- trigonal Sn3CGe2 (space group P3m1, #156), (11-20)-oriented surface, 6.2 Å film: PBE+rVV10L (remark: doubtful: it includes the strain energy of another functional's geometry) surface energy γ 0.43 J/m^2